Calculated properties

Compound  Symmetry  System  Method  Remark  Result
c-BN  -  Vac_B, overall spin moment 1 μB when the defect charge is -2, 0 μB when it is -3  HISS  this method missed its lab check  (2-/3-) charge transition level above the VBM 3.91 eV; (2-/3-) charge transition level below the CBM 2.74 eV
wurtzite GaN  P6_3mc, #186  nearest-neighbor Mn_Ga–P_N pair, charge +1, spin 3/2, about Cs symmetry, nucleus: N with 1 Mn at 1.89 Å and 3 Ga at 1.98 to 1.99 Å, 1.89 Å from the atom with the most spin  HSE  -  ¹⁴N isotropic hyperfine coupling constant -4.58 MHz; axial part b of the ¹⁴N hyperfine interaction (A∥ = a_iso + 2b) -2.73 MHz; ¹⁴N NQCC 1.14 MHz; nuclear quadrupole coupling asymmetry η 0.37; net spin within the atom's Voronoi cell -0.092 electrons; s-orbital spin population in the atom's PAW sphere -0.007 electrons
the reaction HCOOH* → HCO* + OH* on Ru(0001) precovered with 3.1 Me-amd per nm²  -  1.59 nm² cell, Me-amd: N,N'-dimethylacetamidinate  harmonic transition-state theory on r2SCAN+rVV10//rev-vdW-DF2  the same calculation in rev-vdW-DF2 missed its lab check on clean surfaces' barriers; an adsorbed state may be short-lived  log10(k_rev/s⁻¹) at 300 °C, per site at unit coverages 1.8
4H-SiC  -  nearest-neighbor B_C–Sc_Si pair, 4H polytype, charge -1, spin 1/2, on the hexagonal site of C and the quasi-cubic site of Si, about Cs symmetry, nucleus: Sc with 3 C at 2.11 to 2.15 Å and 1 B at 2.15 Å, part of the defect, 2.15 Å from the atom with the most spin  HSE  -  net spin within the atom's Voronoi cell 0.197 electrons; s-orbital spin population in the atom's PAW sphere 0.021 electrons; p-projected spin magnetization within the atom's PAW sphere 0.035 electrons; integrated d spin density inside the atomic PAW sphere 0.184 electrons
2H-AlN  -  Tc_Al, charge -1, spin 5/2, about C3v symmetry, nucleus: Al with 4 N at 1.85 to 1.90 Å, 3.07 Å from the atom with the most spin, mean of 3 alike  DD-PBE0 on HSE06 geometries  the isotropic part lacks core polarization  isotropic ²⁷Al HFCC 2.44 MHz; ²⁷Al anisotropic hyperfine constant b (A∥ = a + 2b) 0.45 MHz
Al(CH3)2Cl* + NiCl2* -> Al(CH3)2Cl2* + NiCl* on Al-terminated Ni2Al3 (10-11)  -  -  RPBE//rev-vdW-DF2  this method puts whole depositions too far uphill  reaction energy relative to isolated adsorbed species, without coadsorbate interactions -0.04 eV
diamond-cubic Ge  Fd-3m  Tc on Ge's site, in its lowest form at each charge  DD-r2SCAN  -  relaxation volume in charge state -1 with the Fermi level at the valence band maximum -0.9 Å3; relaxation volume at charge -1, Fermi level at the bottom of the conduction band -8.7 Å3; biaxial strain coefficient of the formation energy ((001) plane, tensile strain positive) in charge state -1, Fermi energy at the valence-band maximum 6 meV/%; slope of defect formation energy vs. tensile strain, uniaxial stress along [110], charge -1, Fermi level at the valence band edge 3 meV/%
β-Ga2O3  C2/m  Pd on Ga's site, charge 0, spin 1/2, on the Ga site with 6 O at a mean 2.00 Å, about C1 symmetry, nucleus: O with 2 Ga at 1.83 to 1.84 Å and 1 Pd at 2.00 Å, 2.0 Å from the atom with the most spin  r2SCAN on HSE06 geometries  in a test radical the isotropic part was over 25% off the all-electron value  a_iso(¹⁷O) -13.8 MHz; A_dip(¹⁷O) (A∥ = A_iso + 2A_dip) -1.41 MHz
wurtzite GaN with Mg on 16.7% of the cation sites and Hf on 16.7% of the cation sites  -  (0001) film at 0% biaxial strain, one quasi-random Ga32Mg8Hf8N48 cell, lowest unconstrained path found for polarization reversal in 48 formula units  LDA  not checked against measurements  transition-state energy for polarization switching, relative to the initial polar state 89.1 meV per formula unit
O vacancy whose neighbors include 2 N in place of 2 O, near the interface of a-HfO2 on a-In2O3  -  at a depth of 5.4 Å in amorphous HfO2 from interface 1  HSE  one site in one model; involves a charge at which two N have bonded as N2 or its anion; the defect moves or rebonds away from this site  total spin magnetic moment (q = +6) 0.00 μ_B
antipolar o-ZrO2 (Pbca) with 6.25% of cation sites occupied by Al and 3.12% by W  -  no applied stress, one SQS realization with cell contents Zr29Al2WO64  r²SCAN  not checked against measurements  smallest of the three pseudocubic lattice parameters 5.014 Å; middle pseudocubic lattice parameter 5.079 Å; length of the longest pseudocubic cell edge 5.237 Å
substitutional Na on the Ru site in amorphous Ru37Ta37N26  -  average over sites  RPBE on r2SCAN geometries  not checked against measurements; a learned potential made the glass; only 1 site gave a value; sites were chosen for an easy hop of the host's atom  binding energy to a neighboring Ru vacancy (positive = attractive) 0.33 eV
hydroxylated α-Al2O3(0001), with 15.3 bridging OH per nm²  -  reaction O-H* + WCl6 → O-WCl5* + HCl (first ligand exchange), 1.37 nm² cell  r2SCAN+rVV10  this method missed its lab check on barriers; a higher saddle may lie on the way; other bonds change too; the saddle covers only a later part of the step; the saddle covers only part of the step  activation barrier for the reverse reaction, starting from the adsorbed products 0.65 eV
c-In2O3  -  C_O, charge +3, spin 1/2, about C1 symmetry, nucleus: In with 5 O at 2.11 to 2.18 Å, 3.32 Å from the atom with the most spin  DD-PBE0 on HSE06 geometries  this charge is never the stable one  ¹¹⁵In nuclear quadrupole coupling constant 136 MHz; net spin within the atom's Voronoi cell 0.152 electrons
alpha-quartz SiO2  P3221  S on O's site next to a vacancy of O, charge +1, spin 1/2, about C1 symmetry, nucleus: Si with 4 O at 1.58 to 1.81 Å, part of the defect, 4.5 Å from the atom with the most spin  HSE  this charge is never the stable one; the isotropic part lacks core polarization  ²⁹Si a_iso 0.04 MHz; ²⁹Si anisotropic HFCC A_aniso (A∥ = A_iso + 2A_aniso) -0.22 MHz
monoclinic ZrO2  P2_1/c, #14  nearest-neighbor Mg_Zr–Ti_Zr pair, charge -1, spin 1/2, about C1 symmetry, nucleus: Ti with 7 O at 1.78 to 2.51 Å, part of the defect, 4.22 Å from the atom with the most spin  HSE  transition-metal guests' couplings missed their lab check; this charge is never the stable one  isotropic part of the ⁴⁷Ti hyperfine tensor -0.02 MHz; ⁴⁷Ti anisotropic hyperfine coupling b (A∥ = a + 2b) -0.05 MHz
free-standing HfO2 slab (parent phase: polar orthorhombic Pca21, orientation: (100), cation layers: 6)  -  1 Be_Hf (top cation layer) + 1 V_O per 1×2 cell, cell area 51 Å², clean slab, polar axis ∥ [001]  PBEsol on r2SCAN+rVV10 geometries  not checked against measurements; the doped film is only metastable  solution energy per Be from wurtzite-type (B4) BeO, precipitating monoclinic HfO2 0.200 eV per Be; change in the vacuum level difference across the slab relative to the undoped slab (surface closer to the dopants minus surface farther away) 0.03 eV
amorphous InGaZnO4 with 6.9 OH per nm²  -  band of the rock of CH3 bonded to C (mixed with the skeletal bend at Al bonded to C and three O; the 4th highest in wavenumber of 4 such; one mode per cell) at the reacting site before the step O-AlMe(OiPr)* + H2O → O-Al(OH)(OiPr)* + CH4 (earlier: AlMe2(OiPr) monomer binds at O-H and loses Me as CH4), 1.2 nm² cell  rev-vdW-DF2  such values missed their lab check in r2SCAN+rVV10; one small patch, and a learned potential made the glass  ω_harm 436 cm-1
cuprite (Cu2O)  -  H_i, spin state with total moment 0 μB for defect charge +1 and 1 μB for defect charge 0, metastable form of the defect at charge 0  DD-r2SCAN  from an extrapolated curve; such values missed their lab check  Franck–Condon shift dFC in charge state 0, from the geometry of charge state +1 0.76 eV
gas-phase dissociative ionization e⁻ + NbF4(NHtBu) → NbF3(NHtBu) + F⁺ + 2 e⁻  -  -  r2SCAN-D4//ωB97X-D3(BJ)  not checked against measurements  minimum energy thermochemically required for the reaction at 0 K 22.96 eV
HfSiO4  I41/amd  Al on Si's site next to P on Si's site, charge -1, spin 1/2, about C1 symmetry, nucleus: O with 1 P at 1.60 Å and 2 Hf at 2.24 to 2.27 Å, 1.6 Å from the atom with the most spin  DD-PBE0 on HSE06 geometries  this charge is never the stable one  a_iso(¹⁷O) -15.4 MHz; A_dip(¹⁷O) (A∥ = A_iso + 2A_dip) -3.89 MHz; ¹⁷O quadrupole coupling constant -5.99 MHz; net spin within the atom's Voronoi cell 0.023 electrons
gas-phase reaction Mo(N(CH3)2)4 + Si(OH)(NH2)3 → Mo(OSi(NH2)3)(N(CH3)2)3 + HN(CH3)2  -  second reactant: a molecular model of a silanol on nitride; surface modeled: silicon nitride  ωB97X-D3(BJ)  the new group bends back onto the metal, which a surface may not allow  ΔrS(298 K, 1 bar) -6.9 J/(mol K); zero-point energy correction to the reaction enthalpy 7.6 kJ mol⁻¹
bare (111)-oriented platinum surface  -  ordered monolayer of the phosphonic acid C12H27O3P (R-PO(OH)2 → RPO3* + H2, R = dodecyl), molecular coverage 4.28 nm⁻², 2 per periodic cell  r2SCAN+rVV10 on rev-vdW-DF2 geometries  not checked against measurements  energy change per molecule on reaction of the gas with the uncoated surface (negative if energy is released) -1.01 eV; surface work function prior to functionalisation 5.84 eV
amorphous SiBCN containing 8 atomic percent hydrogen (modeled as Si28B24N54C8H10)  -  reaction Si-N + HBr → Si-Br + H-N of one molecule with one Si-N bond, at one 1.76 Å bond chosen for a low-lying TS, where the attacked Si has 4 N neighbors and the leaving N has 1 H and 2 Si, at 123° and 123° to the bond  r2SCAN+rVV10  this method missed its lab check on reaction energies; the glass is a bond-switching model; this glass's gap and easiest reactions may be those of defects; the molecule splits at another bond first; the attacked bond doesn't fully break  ΔEr with respect to the isolated gas molecule and the empty glass host (exothermic if < 0) -1.05 eV
gas-phase abstraction reaction of IrCl(CO)3 with SiCl3 to give Ir(CO)3 and SiCl4  -  -  ωB97X-D3(BJ)  -  distance between the Ir and Cl atoms of the reacting bond in the first reactant 2.33 Å; Ir-Cl Mayer BO (reacting bond, reactant 1) 0.75; Hirshfeld stockholder charge of the first reactant's iridium atom 0.00 e
GaN (P63mc) with Hf on 2.78% of the Ga sites (1.2×10²¹ cm⁻³)  -  periodic array of neutral dopants, at the undoped r2SCAN lattice, no spin-orbit coupling  TASK on r2SCAN geometries  not checked against measurements  mean height above the valence-band top of the Hf d level resonant with the conduction band 5.28 eV; energy above the valence band edge of the bottom of the conduction-band Hf d level 5.04 eV; Hf d-level top in the CB (relative to VBM) 5.77 eV; electron filling of the hafnium d level resonant with the conduction band 0.0 %; Hf site-projected character of the CB-resonant Hf d state 49 %
OH adsorbate on the Si-terminated (011) surface of PtSi (axis setting b < a < c) precovered with 15.8 Si atoms per nm²  -  supercell area of 1.58 nm²  rev-vdW-DF2  the surface itself rearranges; the layer rearranges into a lower form than its reference; the search may have missed a lower arrangement of the layer  minimum adsorbate–surface O–Si distance 1.66 Å; O–H bond length in the adsorbate 0.97 Å
extra H atom at an interstitial site near the amorphous La2O3/amorphous HfO2 interface  -  distance to interface 1 = 3.8 Å, in a-HfO2, CN(O) = 1 at q = +1, CN(Hf) = 2 and CN(La) = 2 at q = -1  HSE  one site in one model; its depth differs with its charge  total spin magnetic moment (q = +1) 0.00 μ_B; shortest bond length of the H atom, to O, charge state +1 0.983 Å; atomic charge of H in the intrinsic atomic orbital basis, charge state +1 0.35 e
surface step SiH3CH3(ads) → CH3(ads) + SiH3(ads) on Ni/Si-terminated NiSi(111) with a preadsorbed Cl coverage of 6.9 nm⁻²  -  supercell area of 1.16 nm²  rev-vdW-DF2  the barrier may be too high, as the path starts above the reactants' lowest state; the saddle has no imaginary mode on a rigid slab; the layer rearranges into a higher form than its reference, and a lower one may exist  carbon-silicon distance in the activated complex (bond being broken) 2.45 Å; net charge on the adsorbate at the saddle point (Bader partitioning) -0.20 e; ΔZPE‡ (forward) -0.02 eV
gaseous [AlBr3]2  -  name: aluminium tribromide dimer  binary-encounter-Bethe (BEB) theory on G0W0 levels//ωB97X-D3(BJ)  not checked against measurements  total cross section for ionization by electron impact at 100 eV 27.2 Å²; total cross section for ionization by electron impact at 200 eV 20.2 Å²; total cross section for ionization by electron impact at 500 eV 11.2 Å²; total cross section for ionization by electron impact at 1000 eV 6.62 Å²
cyclo[C(CH2CH3)CH2CH2CH2CH] adsorbed on Al-terminated NiAl(100)  -  -  r2SCAN+rVV10//rev-vdW-DF2  the same calculation in rev-vdW-DF2 missed its lab check on binding energies  harmonic Gibbs free energy of adsorption at 10 Pa and 200 °C -0.45 eV; harmonic Gibbs free energy of adsorption at 10 Pa and 300 °C -0.16 eV; harmonic Gibbs free energy of adsorption at 10 Pa and 400 °C 0.12 eV
amorphous Ga-Zn oxide (Ga:Zn = 1:5)  -  Zn atom (bonded to 4 O; 3.10 Å from the defect) at an O vacancy with one H 2.8 Å away (charge -1; as H on metal; the missing O was bonded to 1 Ga and 2 Zn; the metals nearest to the vacant site are Zn at 1.5 Å, Ga at 1.6 Å, Zn at 1.9 Å, Zn at 3.2 Å and Zn at 3.5 Å)  r²SCAN  such values missed their lab check; a learned potential made the glass; metals trap two of the electrons, and in HSE06 such forms are almost never as stable as charge +1  C_Q(⁶⁷Zn) -17.6 MHz; asymmetry parameter of the nuclear quadrupole interaction 0.67